Calculated properties

We ran HSE on the (110) surface of Ag2Al2Te3Se (C2) (ending in Ag over Te, from the bulk band edges) and found that its E_vac − E_CBM is 3.54 eV.

We ran r²SCAN on a MgSrP3O2N5(10-2) slab (P21/c) (terminated by PN over O, from the bulk band edges) and found that its E_vac − E_CBM is 0.89 eV.

When a Ga2Sr3O6(101) slab (I4/mmm) (terminated by GaO over O, from the bulk band edges) is calculated with HSE, the E_vac − E_CBM is 2.62 eV.

We ran r²SCAN on a Ca2GeB2O7(101) slab (P-421m) (terminated by O (out of BO3) over Ca, BO2 (out of BO3) and GeO, from the bulk band edges) and found that its E_vac − E_CBM is 1.55 eV.